First-principles data

PET-OMat-S (machine-learned potential) predicts that tetragonal Ga2Ru4MnMg in No. 123 has a K_0 of 187 GPa.
DFT-PBEsol gives tetragonal Zn4AuAgPt6 in No. 139 a K_0 of 204 GPa.
DFT-HSE06 gives orthorhombic CuAgBaSe2 in No. 67 (remark: doubtful: the cell is unstable against strain in DFT) a K_0 of 46 GPa.
DFT-PBEsol predicts that tetragonal In4GeBi2Te in No. 121 (in the unit cell of In4GeSb2Te) has a K_0 of 48 GPa.
MEAM (force field) predicts that monoclinic Co4FeCr3 in No. 10 has a K_0 of 190 GPa.
DFT-HSE06 predicts that hexagonal AlCoPt in No. 194 (remark: doubtful) has a K_0 of 164 GPa.
EAM (force field) gives cubic Ni4TiMg in No. 216 a K_0 of 126 GPa.
PET-OMat-S (machine-learned potential) gives rhombohedral Cd3Be2S4Te in No. 160 a K_0 of 56 GPa.
r2SCAN+D3(BJ) predicts that TaTe2 in R-3m has a K_0 of 35 GPa.
PET-OMat-S (machine-learned potential) gives tetragonal GaFe5Ti4 in No. 123 a K_0 of 176 GPa.
DFT-PBEsol gives AgCdAsS4 in I-4 a K_0 of 30 GPa.
WC gives CsCl-type LaIn in Pm-3m a K_0 of 55 GPa.
MACE-MPA-0 (machine-learned potential) gives P2Ir2O7 in Fd-3m a K_0 of 193 GPa.
DFT-r2SCAN predicts that In2Al3As4Sb in Imm2 (on the lattice of Ga2Al3As4Sb) has a K_0 of 92 GPa.
SevenNet-0 (machine-learned potential) gives trigonal BiBaSbO6 in No. 149 a K_0 of 67 GPa.
When HgTe (zincblende, F-43m) is measured, the bulk modulus is 42.3 GPa. DFT-PBEsol predicts that wurtzite HgTe in No. 186 has a K_0 of 42 GPa.